Calculated properties

Task: estimate the HSE06 hybrid DFT result for titanium in an interstitial position (Ti$_{\mathrm{i}}$) in diamond-cubic Ge (at the measured lattice, charge +1, spin 3/2, about Td symmetry, nucleus: Ge with 4 Ge at 2.43 to 2.45 Å, 5.0 Å from the atom with the most spin, mean of 4 alike) (remark: the isotropic part lacks core polarization).
Answer: ⁷³Ge Fermi contact hyperfine interaction -6.39 MHz and anisotropic ⁷³Ge hyperfine coupling constant b (A∥ = a + 2b) 0.03 MHz

Task: estimate the DFT (PBEsol) result for the band of the N-H stretch of NH bonded to two Si (2 modes per cell) at the reacting site before the step N-H* + Hf(NMe2)4 → N-Hf(NMe2)3* + HNMe2 on β-Si$_{3}$N$_{4}$(10$\bar{1}$0) with NH$_{2}$ and NH coverages of 4.5 and 4.5 nm⁻² (cell area 1.3 nm²).
Answer: average bond length for the stretching mode 1.027 Å

Task: estimate the rev-vdW-DF2 result for an ordered monolayer of the alkyne C14H26 (C-H* + R-C≡CH → C-CH=CHR*, R = dodecyl) on H-saturated diamond(111) with a single H bonded to each surface C atom (coverage 4.56 molecules nm⁻², 1 per surface cell) (remark: this kind of calculation missed its lab check; such tilts were far too large).
Answer: tilt angle of the tails relative to the surface normal 38 degrees

Task: estimate the binary-encounter-Bethe (BEB) theory on Hartree-Fock orbitals with an ωB97M-V threshold result for gaseous SeH(hmds) (name: (bis(trimethylsilyl)amido)hydridoselenium) (remark: this method missed its lab check).
Answer: σ$_{max}$ (total electron-impact ionization) 29.6 Å²

Q: What does DD-PBE0 on HSE06 geometries give for Tc on Zn's site in B4 ZnO (charge +1, spin 2, about Cs symmetry)?
A: The net spin magnetization summed over all O sites is 0.66 electrons, the net spin magnetization summed over all Tc sites is 3.24 electrons and the net spin magnetization summed over all Zn sites is 0.10 electrons.

Task: estimate the r2SCAN meta-GGA result for an In atom (neighbours O at 2.13, 2.15, 2.18 and 2.31 Å; H at 1.78 Å; nearest metal Ga at 3.18 Å; 1.78 Å from the defect) at an O vacancy holding one H (charge -1; as H on metal; the missing O was bonded to 2 In and 2 Ga; nearest metals Ga at 2.3 Å, In at 2.3 Å, Ga at 2.5 Å, In at 2.7 Å and Ga at 2.8 Å) in amorphous In-Ga oxide (In:Ga = 1:1) (remark: such values missed their lab check, which had only other elements; a learned potential made the glass; it may ionize in a larger cell; metals trap two of the electrons, and in HSE06 such forms are almost never as stable as charge +1).
Answer: quadrupole coupling constant C_Q of ¹¹⁵In -270 MHz and asymmetry η$_{Q}$ of the quadrupole coupling tensor 0.65

Task: estimate the r²SCAN+rVV10 result for zinc blende GaN with Be on 8.33% of the cation sites and Zr on 8.33% of the cation sites (stress-free, one quasi-random Ga40Be4Zr4N48 cell).
Answer: Ga effective coordination number 4.0, average bond distance of Ga to its bonded neighbors 1.947 Å, Zr effective coordination number 4.0, average bond distance of Zr to its bonded neighbors 2.052 Å, Be effective coordination number 3.9 and average bond distance of Be to its bonded neighbors 1.821 Å

Q: What does HSE06 hybrid DFT give for Ta on Al's site in α-Al2O3 in R-3c (charge 0, spin 1, about C3 symmetry, nucleus: Al with 6 O at 1.84 to 1.97 Å, 2.85 Å from the atom with the most spin, mean of 3 alike) (remark: the isotropic part lacks core polarization)?
A: The isotropic component of the aluminum-27 hyperfine interaction is 1.00 MHz and the ²⁷Al dipolar hyperfine coupling b (A$_{∥}$ = a$_{iso}$ + 2b) is 0.69 MHz.

Task: estimate the rev-vdW-DF2 result for the conversion of surface-bound CH$_{3}$OH to surface-bound CH$_{3}$O and one H adatom on Ir(211) with acac preadsorbed at an areal density of 1.6 nm⁻² (1.82 nm² cell, acac: acetylacetonate) (remark: the layer has a lower arrangement that the search missed; the barrier may be too high, as the path starts above the reactants' lowest state; the search may have missed a lower arrangement of the layer).
Answer: O-H bond length in the transition state (breaking bond) 1.36 Å, magnitude of the TS imaginary frequency with the slab atoms held fixed 1167 cm⁻¹, net Bader charge on the adsorbate in the activated complex -0.16 e and zero-point energy correction to the forward activation energy -0.21 eV

Q: What does PBEsol on HSE06 geometries give for the hydrogen–gallium complex (H$_{\mathrm{i}}$–Ga$_{\mathrm{Ti}}$) in rutile TiO$_{2}$ (q = -1, S = 1/2, approximately C1 symmetry)?
A: The net spin magnetization summed over all Ga sites is 0.00 electrons, the net spin magnetization summed over all H sites is 0.00 electrons, the net spin magnetization summed over all O sites is 0.03 electrons and the net spin magnetization summed over all Ti sites is 0.97 electrons.

Task: estimate the r²SCAN-D4/SMD//B3LYP-D4 result for Si-O scission of Si(C(CH$_{3}$)$_{3}$)(OH)$_{2}$-OSiH$_{3}$ by HF + H$_{3}$O⁺, aqueous phase, low-k or silane-monolayer cluster model (extra explicit H2O: 3, etchant: 1 mol/L, preassociated, mechanism: associative, path: alternative to lowest found) (remark: this method missed its lab check).
Answer: Gibbs free energy barrier at 25 °C (largest rise from the reactants or any preceding minimum) 74.4 kJ/mol

Task: estimate the HSE06 on r²SCAN geometries result for an In atom (bonded to 6 O at 2.15 to 2.29 Å) in amorphous In-Ga-Zn oxide (In:Ga:Zn = 3:2:1) (defect-free, quenched sample 7) (remark: such values missed their lab check, which had only other elements; a learned potential made the glass).
Answer: quadrupole coupling constant C_Q of ¹¹⁵In -75 MHz

Task: estimate the r²SCAN molecular dynamics result for the recoil ejection of SiBr3(SiH) from the surface of initially bare Si(100), with buckled dimers (p(2×2)), then modified (added HBr: 6.8 per nm²) (kick along the outward normal to the group SiBr3(SiH) as a whole, which has 2 Si-Si bonds to the surface and whose Si lies 3.10 Å below the highest atom, 1.18 nm² cell at 0 K) (remark: not checked against measurements).
Answer: kinetic energy left in the outward centre-of-mass motion of SiBr$_{3}$(SiH) once free of the surface, estimated for a recoil of 7.341 eV 0.08 eV and kinetic energy left in the outward centre-of-mass motion of SiBr$_{3}$(SiH) once free of the surface, estimated for a recoil of 7.745 eV 0.26 eV

Task: estimate the r2SCAN meta-GGA result for N interstitial at the (114)[1$\bar{1}$0] symmetric tilt GB in C11b MoSi$_{2}$ (0.81 nm² per solute atom) (remark: not checked against measurements; the host has moments that may be an artifact; the fracture surfaces are metastable).
Answer: effect of solute on work of separation, per solute atom, Rice-Wang (positive = cohesion-enhancing, negative = embrittling), without solute rearrangement to other surface sites -1.72 eV, change in ideal work of separation per area, solute remaining where cleavage leaves it -0.34 J/m2 and interstitial-solute surface segregation energy, bulk MoSi$_{2}$ reference, as-cleaved solute position (negative for favorable segregation) -4.31 eV

Task: estimate the RPBE//rev-vdW-DF2 result for the reaction Ru(CO)2* → Ru(CO)* + CO* on Ru/Si-terminated CsCl-type RuSi(110) precovered with 8.2 SiCl per nm² (surface cell area 0.97 nm²) (remark: the layer rearranges into a higher form than its reference, and a lower one may exist; the layer rearranges into a lower form than its reference; the layer has a lower arrangement that the search missed; the barrier may be too high, as the path starts above the reactants' lowest state; the surface itself rearranges; the search may have missed a lower arrangement of the layer; the layer is metastable; no saddle was found on the path).
Answer: peak energy of the proposed pathway relative to the adsorbed products at infinite separation 3.37 eV

Task: estimate the HSE06 on r²SCAN geometries result for a Zn atom (bonded to 4 O; to 5 O without the defect; 2.91 Å from the defect) at interstitial H (charge -1; as H on metal; nearest metals In at 1.9 Å, In at 2.2 Å, Ga at 2.9 Å, Zn at 2.9 Å and In at 3.1 Å) in amorphous InGaZnO_x (In/Ga/Zn molar ratio 10/1/1) (remark: such values missed their lab check; a learned potential made the glass; usually not the lowest form at this charge).
Answer: ⁶⁷Zn quadrupole coupling constant (C_Q) 34.4 MHz

Q: What does r2SCAN meta-GGA give for a Si dangling bond (backed by three Si, a centre of the Pb family) with P in place of the Si near the interface of Si2N2O on Si(001) (0.9 Å into the Si from interface 1) (remark: one site in one model; not checked against measurements)?
A: The passivation reaction energy (negative if exothermic) exchanging atoms with black P and Si (Fermi level at mid-gap of Si) is -0.99 eV.

Q: What does r²SCAN on HSE06 geometries give for the gallium–boron complex (GaAl–BAl) in wurtzite AlN in P6$_{3}$mc, #186 (charge +1, spin 1/2, about C1 symmetry, nucleus: B with 3 N at 1.52 to 1.53 Å, part of the defect, 2.7 Å from the atom with the most spin)?
A: The ¹¹B nuclear quadrupole coupling eQV_zz/h is 3.69 MHz and the spin density integrated over the atom's Voronoi cell is -0.001 electrons.

Task: estimate the ωB97M-V/SMD//B3LYP-D4 result for the aqueous cleavage of the Si-Ge bond of SiH(GeH3)(SiH3)-GeH3 (a cluster model of SiGe) by OH⁻ (3 further explicit waters, etchant at 1 mol/L, associative path) (remark: this method missed its lab check; no saddle was found, so a constrained structure stands in for it).
Answer: free energy of the second transition state (Si–Ge bond breaking) relative to the isolated reactants at 25 °C 24.8 kJ/mol

Q: What does transition-state theory on ωB97M-V//r²SCAN+rVV10 give for the ligand transfer F* + SiCl(CH3)3 → Cl* + SiF(CH3)3, which hands Cl to a top Hf atom (originally bonded to 5 F and 1 O) on amorphous HfO$_{2}$ surface with an F coverage of 6.7 nm⁻² (1.19 nm² surface cell) (remark: r2SCAN+rVV10 missed its lab check on barriers; one patch of a glass that a learned potential made; the barrier may be largely the molecule's release from another site; the surface is metastable, as it has a lower form)?
A: The lg(k/s⁻¹) at 150 °C, reactant already adsorbed is 1.2, the lg(k/s⁻¹) at 250 °C, reactant already adsorbed is 3.3 and the lg(k/s⁻¹) at 350 °C, reactant already adsorbed is 4.8.

Task: estimate the r²SCAN+rVV10 on rescaled rev-vdW-DF2 geometries result for Sc-doped Rh(110) (one substitutional dopant, site 4.0 Å below the surface) (remark: the same calculation in rev-vdW-DF2 missed its lab check on pure metals).
Answer: Sc_Rh defect formation energy with chemical potentials from solid Sc and solid Rh -2.37 eV

Task: estimate the r2SCAN meta-GGA result for an In atom (bonded to 6 O at 2.12 to 2.34 Å) in indium zinc oxide (amorphous, 1 In per 2 Zn) (no defects, quench #6) (remark: such values missed their lab check, which had only other elements; a learned potential made the glass; the sign means little, as η is near 1).
Answer: quadrupole coupling constant C_Q of ¹¹⁵In -105 MHz and asymmetry η$_{Q}$ of the quadrupole coupling tensor 0.95

Task: estimate the HSE06 hybrid DFT result for La on Hf's site next to La on Zr's site in HfZrO4 in Pc (polar orthorhombic phase, Hf and Zr in alternate (001) planes, charge -1, spin 1/2, about C1 symmetry, nucleus: Hf with 7 O at 2.11 to 2.15 Å, 2.14 Å from the atom with the most spin) (remark: this charge is never the stable one; the defect's images may have set the spin's place).
Answer: spin density integrated over the atom's Voronoi cell -0.007 electrons, spin-up minus spin-down p occupation in the atom's PAW sphere -0.001 electrons and integrated d spin density inside the atomic PAW sphere -0.007 electrons

Q: What does r²SCAN+rVV10//rev-vdW-DF2 give for the reaction Ru(acac)2(CO)2* → Ru(acac)2(CO)* + CO* on Al-terminated RuAl(100) precovered with 14.9 Al per nm² (1.61 nm² cell, acac: acetylacetonate) (remark: the same calculation in rev-vdW-DF2 missed its lab check on clean surfaces' barriers; the layer is metastable)?
A: The apparent activation energy relative to the gas-phase reactant is -0.60 eV.

Task: estimate the LAK on r²SCAN geometries result for a Zn atom (neighbours O at 1.90 and 1.92 Å; H at 1.65 Å; nearest metal Ga at 2.57 Å; 1.56 Å from the defect) at an O vacancy holding one H (charge 0; as H on metal; the missing O was bonded to 1 Ga and 2 Zn; nearest metals Zn at 1.6 Å, Ga at 1.9 Å, Zn at 1.9 Å, Zn at 3.1 Å and Zn at 3.5 Å) in gallium zinc oxide (amorphous, 1 Ga per 5 Zn) (remark: not checked against measurements; a learned potential made the glass; it may ionize in a larger cell; the isotropic part lacks core polarization; this form is never the stable one in HSE06).
Answer: isotropic ⁶⁷Zn hyperfine coupling constant 6.5 MHz, ⁶⁷Zn hyperfine tensor eigenvalue closest to zero -0.7 MHz, ⁶⁷Zn HFC tensor principal value of intermediate magnitude -7.3 MHz and largest-magnitude principal value of the ⁶⁷Zn hyperfine tensor 27.4 MHz

Task: estimate the harmonic transition-state theory on r²SCAN+rVV10//rev-vdW-DF2 result for RuF5(ads) → RuF4(ads) + F(ads) on Ru(0001) at a C2H5 precoverage of 4.9 nm⁻² (1.02 nm² cell) (remark: the same calculation in rev-vdW-DF2 missed its lab check on clean surfaces' barriers; the layer rearranges into a higher form than its reference, and a lower one may exist; the layer has a lower arrangement that the search missed; the search may have missed a lower arrangement of the layer; may be too fast, as any rise to the separated fragments isn't counted; further bonds break past the saddle).
Answer: 200 °C forward rate constant, log10(k/s⁻¹) 8.8, 300 °C forward rate constant, log10(k/s⁻¹) 9.6 and 400 °C forward rate constant, log10(k/s⁻¹) 10.2

Task: estimate the r²SCAN+rVV10 result for a Si dangling bond (backed by three Si, a centre of the Pb family) near the interface of SiO$_{2}$ on biaxially strained Si$_{0.75}$Ge$_{0.25}$(110) (in-plane lattice constant of Si) (0.7 Å into the Si0.75Ge0.25 from interface 2, total charge 0, reaction: Si-H + H2O → Si-OH + H2) (remark: one path at one site in one model; the bonds that change differ from those named; not checked against measurements).
Answer: E$_{TS}$ − [E(neutral passivated site) + E(H$_{2}$O, gas)] 1.49 eV

Q: What does PBEsol on HSE06 geometries give for the boron–arsenic complex (BC–AsSi) in 4H-SiC (4H polytype, charge +1, spin 1/2, on the quasi-cubic site of C and the quasi-cubic site of Si, about C1 symmetry, nucleus: B with 3 Si at 1.93 to 2.00 Å and 1 As at 1.94 Å, part of the defect and with the most spin) (remark: probably depends on the cell's size)?
A: The a$_{iso}$(¹¹B) is 7.11 MHz, the dipolar hyperfine coupling T of ¹¹B (A∥ = a$_{iso}$ + 2T) is 13.7 MHz, the ¹¹B nuclear quadrupole coupling eQV_zz/h is -1.22 MHz and the spin density integrated over the atom's Voronoi cell is 0.192 electrons.

Task: estimate the r²SCAN+rVV10 result for the ligand transfer F* + SiH4 → H* + SiH3F, which hands H to a top Ga atom (originally bonded to 3 F and 2 O) on fluorinated β-phase Ga$_{2}$O$_{3}$(010) with 11.6 F per square nanometre (1.37 nm² surface cell) (remark: the surface is metastable, as it has a lower form).
Answer: Bader charge on the reacting Ga atom in the transition state 1.90 e, Bader charge on the reacting F atom in the transition state -0.82 e, Bader charge on the reacting Si atom in the transition state 2.85 e and Bader charge on the reacting H atom in the transition state -0.50 e

Q: What does TASK on r²SCAN geometries give for AlP (F-43m) with Sn replacing 3.12% of the Al atoms (7.6×10²⁰ cm⁻³) (periodic neutral impurities, r2SCAN lattice of the undoped host, spin-orbit coupling neglected) (remark: not checked against measurements)?
A: The Fermi level relative to the conduction band minimum in the rigid-band model of the undoped host with the same number of electrons is 0.370 eV and the rigid-band density of states at the Fermi level of the undoped host at the same electron concentration is 3.5e+21 per eV per cm³.

Task: estimate the ωB97X-D3(BJ) result for gaseous YH(NMe2)2⁻ (doublet, anion of: bis(dimethylamido)hydridoyttrium).
Answer: Hirshfeld charge of the yttrium atom 0.11 e, Hirshfeld partial charge on the terminal hydrogen bound to the central yttrium -0.31 e, Hirshfeld partial charge on each N(CH3)2 ligand -0.40 e, Hirshfeld spin population on the Y atom 0.89, Hirshfeld spin density on the terminal H of the central Y atom 0.02 and Hirshfeld spin population summed over the atoms of each NMe2 ligand 0.05

Q: What does HSE06 hybrid DFT give for oxygen in an interstitial position (O$_{\mathrm{i}}$) in Al$_{2}$SbAs in P$\bar{4}$m2, #115 (ordered alloy) (remark: a lower state may be missing; this method missed its lab check on levels)?
A: The E$_{ZPL}$ (hole capture, initial charge -2) is 0.80 eV, the relaxation energy E$_{rel}$ (hole capture, initial charge -2) is 0.31 eV, the classical barrier for nonradiative hole capture in charge state -2 is 0.19 eV and the luminescence peak if a centre of charge -2 captures a hole radiatively is 0.49 eV.